Calculated properties

Crystal, Case, Theory, Remark, Result
"Si dangling bond (backed by one Ge, one O and one Si) with added O near the interface of HfO2/SiO2 on Si0.75Ge0.25(001) strained to Si", "0.6 Å into the Si0.75Ge0.25 from interface 1, its upper (001) face against SiO2", HISS, "one site in one model; the site was built around H, so may be tight; a lower structure may be missing; the passivant also bonds to other atoms; the defect moves or rebonds away from this site; not checked against measurements", binding energy (positive if bound) relative to a free O atom (charge +1 before and after) 6.11 eV; binding energy (positive if bound) relative to a free O atom (Fermi level at the VBM of Si0.75Ge0.25) 6.11 eV
Si dangling bond (backed by two N and one O) with added O near the interface of Si4O5N2 on Si(001), 1.9 Å into the a-Si4O5N2 from interface 1, r2SCAN, "one site in one model; the site was built around H, so may be tight; a lower structure may be missing; the passivant also bonds to other atoms; not checked against measurements", binding energy (positive if bound) relative to a free O atom (charge -1 before and after) 7.95 eV; binding energy (positive if bound) relative to a free O atom (Fermi level at the VBM of Si) 5.91 eV; binding energy (positive if bound) relative to a free O atom (Fermi level at mid-gap of Si) 6.66 eV; binding energy (positive if bound) relative to a free O atom (Fermi level at the CBM of Si) 7.35 eV